aniline adsorbed on a free monolayer of MoSe2, coverage 0.66 per nm², intact / r²SCAN+rVV10 / closest-contact distance between adsorbate C and surface Se atoms not bonded to each other: 3.47 Å